DFT results

| Compound | Case | Method | Remark | Reaction energy at infinite separation of the adsorbed species [eV] |
|---|---|---|---|---|
| reaction AlH(hfac)* → Al(hfac)* + H* on Ru(0001) | hfac: hexafluoroacetylacetonate | RPBE//rev-vdW-DF2 | this method puts whole depositions too far uphill | -0.19 |
| the reaction MoCl4* → MoCl3* + Cl* on Mo(111) | - | optB88-vdW//rev-vdW-DF2 | this method puts whole depositions too far uphill | -2.00 |